hybrid DFT (HSE06) predicts that a neutral Ni-on-In antisite in Ni4AuIn [F-43m] (24-atom cell) (remark: not the ground state; doubtful) has a DOS within ~0.4 eV of E_F of 0.649 states/eV per atom.
DFT (r2SCAN) gives Y₃ScPd₈Cu₄ [Immm, No. 71] a DOS within ~0.4 eV of E_F of 0.292 states/eV per atom and a mixing enthalpy with respect to I4/mmm ScPd₂Cu and I4/mmm YPd₂Cu of 3.755 meV/atom.
DFT (r2SCAN) predicts that Ba10AsP5 [Amm2] has a DOS within ~0.4 eV of E_F of 0.339 states/eV per atom.
hybrid DFT (HSE06) predicts that neutral antisite Si on the Pt sublattice (SiPt) (5-fold site) in Sc₂Pt₃CuSi₄ [P4̄m2, No. 115] (periodic cell with 40 atoms) has a DOS within ~0.4 eV of E_F of 0.302 states/eV per atom.
DFT (r2SCAN) gives Ti₅TaIn₄ [P4/mmm, No. 123] a DOS within ~0.4 eV of E_F of 0.869 states/eV per atom.
HISS gives Co₂VGe₂ [I4/mmm, No. 139] (remark: doubtful: the cells may be in different spin or electronic states, so their differences needn't come from the stated change) a DOS within ~0.4 eV of E_F of 0.219 states/eV per atom, an electron spin polarization in an energy window around E_F of -56.08 % and a largest atomic spin magnetic moment of 2.618 μ_B.
optB88-vdW gives a Si substitutional on Ga (SiGa) in Ba₂GaSn₆ [Fm3̄m, No. 225] (sublattice concentration 1/4) a DOS within ~0.4 eV of E_F of 0.514 states/eV per atom.
DFT (LDA) predicts that TaAu₅ [P4/mmm, No. 123] has a DOS within ~0.4 eV of E_F of 0.455 states/eV per atom.
DFT (r2SCAN) predicts that neutral antisite Pd on the Al sublattice (PdAl) (8-fold site) in Pd₅CuAl₆ [P2/m, No. 10] (periodic cell with 24 atoms) has a DOS within ~0.4 eV of E_F of 0.287 states/eV per atom.
DFT (PBEsol) predicts that a neutral Zn vacancy (VZn) in CuZnF₅ [C2/c, No. 15] (periodic cell with 28 atoms) (remark: not the ground state; doubtful: the moment doesn't fit the electron count, so bands are partly filled on this k-mesh) has a DOS within ~0.4 eV of E_F of 0.382 states/eV per atom, an electron spin polarization in an energy window around E_F of 10.99 %, a net magnetic moment of the simulation cell (spin only) of 1.672 μ_B and a largest atomic spin magnetic moment of 0.277 μ_B.
DFT (PBEsol) gives a neutral Ir vacancy (VIr) (4-fold site) in Y₄Ir₇Ge₆ [Im3̄m, No. 229] (periodic cell with 34 atoms) a DOS within ~0.4 eV of E_F of 0.373 states/eV per atom.
rMS-RPBEl predicts that Y2Sc4As3Te3 [P-1] has a DOS within ~0.4 eV of E_F of 0.426 states/eV per atom.